Calculated properties

Pd<sub>8</sub>Sb<sub>2</sub>Sn (C2/m, No. 12) was studied in DFT-PBEsol, where its minimum optical phonon frequency ω<sub>min</sub> at the Γ point (imaginary modes negative) equals 56.57 cm^-1.